Task: estimate the DFT (PBEsol) result for the (100) surface of AlB2N3 (I-4m2) (6.8 Å film).
Answer: valence band maximum below the vacuum level 5.4 eV

Q: What does SevenNet-l3i5 (machine-learned potential) give for the F_O defect in CsO2 (I4/mmm, No. 139) (-2% biaxial strain in the (001) plane, 1/16 doping)?
A: The substitution energy E_sub is -0.7 eV.

Task: estimate the DFT (PBE) result for a (10-10)-oriented TaN surface (P63/mmc, No. 194) (thickness t = 10.1 Å).
Answer: average nearest-neighbor distance 2.174 Å, vertical distance between the film's topmost and bottommost nuclei 8.959 Å and smallest interatomic separation 2.135 Å

Q: What does PET-OMAD-S+D3(BJ) (machine-learned potential) give for In2PAs (P3m1)?
A: The mean atomic volume is 26 Å3/atom.

Task: estimate the DFT (r2SCAN) result for the Bi_Ta defect in W2CTa (R-3m, No. 166) (site fraction 1/7).
Answer: near-Fermi-level density of states (DOS, window half-width ≈ 0.4 eV) 0.490 states/eV per atom

Task: estimate the PBE+D3(BJ) result for InGaPSb (Pmm2).
Answer: energy of mixing ΔE_mix (reference states: In2PSb and Ga2PSb, both in space group P-4m2) 17.38 meV/atom

Q: What does PET-OMat-S+D3(BJ) (machine-learned potential) give for Ga4AlAs5 (I-4)?
A: The Voigt–Reuss–Hill shear modulus is 39.72 GPa, the Hill-averaged Young's modulus is 99.66 GPa, the ν (Hill average) is 0.255, the empirically estimated Vickers hardness is 5.997 GPa, the polycrystalline P-wave velocity is 4.947 km s⁻¹ and the polycrystalline transverse sound velocity is 2.838 km s⁻¹.

Task: estimate the DFT (r2SCAN) result for the (11-20) surface of Al2CO (R3m) (9.7 Å film) (remark: doubtful: it includes the strain energy of another functional's geometry).
Answer: γ_surf 1.5 J/m2

Task: estimate the PW91 result for SnPbSi3CGe4 (Cm, No. 8).
Answer: calculated bandgap energy 0.0 eV

Q: What does rev-vdW-DF2 give for a (100)-oriented Zn2Al5 surface (C2/m, No. 12) (thickness t = 9.4 Å)?
A: The work function φ is 4.2 eV.

Task: estimate the DFT (PBEsol) result for the (001) surface plane of sanmartinite (ZnWO4) (thickness t = 5.0 Å).
Answer: E_vac − E_CBM 4.3 eV

Q: What does DFT-LDA give for a (010)-oriented SnMgO2 surface (P21/m, No. 11) (thickness t = 7.0 Å)?
A: The E_vac − E_CBM is 3.2 eV.

Q: What does r2SCAN+D3(BJ) give for an ultrathin sheet of SnZnSe2 (R3m, No. 160) (2 layers thick)?
A: The calculated minimum direct band gap is 0.865 eV.

Q: What does DFT-LDA give for a (001)-oriented rock salt AgCl surface (thickness t = 10.9 Å)?
A: The E_vac − E_CBM is 5.0 eV.
When AgCl (Fm-3m) is measured, the electron affinity is 3 eV.

Q: What does HSE06@PBE give for LuSi2TaO8 (I-4m2, No. 119)?
A: The calculated bandgap energy is 5.6 eV.

Task: estimate the PW91 result for the (010) surface of AgAl3 (C2/m) (8.9 Å film).
Answer: work function φ 4.0 eV